Task: estimate the r²SCAN+rVV10 result for a single Mo adatom at an Sb-substituted close-packed step of Mo(110), with every second edge atom replaced by Sb (remark: the adatom is metastable, as it's lower once it enters or rearranges the surface; the slab's magnetism may be an artefact; the added element's arrangement is assumed).
Answer: adsorption energy difference between the foot of the step and the terrace (step minus terrace, negative if the step is favored) -0.298 eV

Q: What does PBEsol on HSE06 geometries give for a pair made of a N dopant on an O site and an Al dopant on a Si site in α-quartz silicon dioxide (P3221) (charge +1, spin 1/2, about C1 symmetry, nucleus: N with 1 O at 1.34 Å, 1 Si at 1.82 Å and 1 Al at 1.92 Å, part of the defect and with the most spin)?
A: The isotropic part of the nitrogen-14 hyperfine tensor is 21.8 MHz, the b(¹⁴N) in A∥ = a + 2b is 31.7 MHz and the Voronoi spin population of the atom is 0.607 electrons.